Calculated properties

near-interface Si dangling bond with Si-Ge, Si-O and Si-Si back bonds in the stack of SiO$_{2}$ on Si$_{0.5}$Ge$_{0.5}$(001) biaxially strained to match Si, 0.7 Å into the Si0.5Ge0.5 from interface 2, total charge 0, reaction: Si• + HF → Si-F + H by HISS (remark: one path at one site in one model; the released atom ends up bonded, not free; an end point may not be fully relaxed; the path dips below its start; not checked against measurements) -> energy of the initial state relative to the neutral dangling bond alone and HF in the gas 0.46 eV
amorphous In-Zn oxide (In:Zn = 2:1), Zn atom (bonded to 4 O; 3.95 Å from the defect) at an O vacancy holding two H (charge +2; as one H on metal and a hydroxyl; the missing O was bonded to 2 In and 2 Zn; nearest metals Zn at 2.2 Å, In at 2.2 Å, Zn at 2.3 Å, In at 2.6 Å and In at 2.9 Å) by LAK on r2SCAN geometries (remark: such values missed their lab check; a learned potential made the glass; includes a lasting rearrangement of the glass) -> quadrupole coupling C_Q of ⁶⁷Zn 19.3 MHz
a-In–Ga–Zn–O with cation ratio In:Ga:Zn = 2:1:1, O atom (bonded to 1 In and 2 Ga; 2.70 Å from the defect) at an O vacancy holding one H (charge +1; as H on metal; the missing O was bonded to 3 In; nearest metals In at 1.9 Å, In at 2.1 Å, In at 2.3 Å, In at 3.1 Å and Ga at 3.3 Å) by HSE06 on r2SCAN geometries (remark: such values missed their lab check; a learned potential made the glass) -> quadrupole coupling C_Q of ¹⁷O 3.46 MHz
amorphous hydrogenated silicon carbide (a-SiC:H) containing 42 at.% hydrogen (Si$_{40}$C$_{44}$H$_{60}$ model), reaction Si-H + CH3OH → Si-OCH3 + H2 of one molecule with one Si-H bond, at one 1.5 Å bond picked for a low transition state and for a low product, with the attacked Si bonded to 1 H and 3 C, and the leaving H to 1 Si by PBE0-D3(BJ) on r2SCAN+rVV10 geometries (remark: the glass is a bond-switching model) -> calculated gap of the cell at Γ (before the molecule comes) 4.32 eV, calculated gap of the cell at Γ (with the molecule beside it, before it reacts) 4.34 eV, calculated gap of the cell at Γ (at the transition state) 4.31 eV, calculated gap of the cell at Γ (in the product) 4.34 eV